Computed values

When an isolated pair of neutral Ar atoms (lowest electronic state found, relative to the separate atoms) is calculated with scalar-relativistic PBE0 (remark: the same calculation in r2SCAN missed its lab check on noble gases' repulsion below 80 eV), the potential energy of interaction with the atoms 1.6 Å apart is 15.37 eV, the potential energy of interaction with the atoms 1.8 Å apart is 8.363 eV, the potential energy of interaction with the atoms 2 Å apart is 4.389 eV, the potential energy of interaction with the atoms 2.2 Å apart is 2.234 eV, the potential energy of interaction with the atoms 2.4 Å apart is 1.107 eV and the potential energy of interaction with the atoms 2.6 Å apart is 0.534 eV.

When an isolated pair of neutral Zn and Ba atoms (lowest electronic state found, relative to the separate atoms) is calculated with scalar-relativistic ωB97M-V (remark: not checked against measurements), the potential energy of interaction with the atoms 1.3 Å apart is 52.35 eV, the potential energy of interaction with the atoms 1.4 Å apart is 36.25 eV, the potential energy of interaction with the atoms 1.5 Å apart is 25.42 eV, the potential energy of interaction with the atoms 1.6 Å apart is 18.07 eV, the potential energy of interaction with the atoms 1.8 Å apart is 9.599 eV and the potential energy of interaction with the atoms 2 Å apart is 5.448 eV.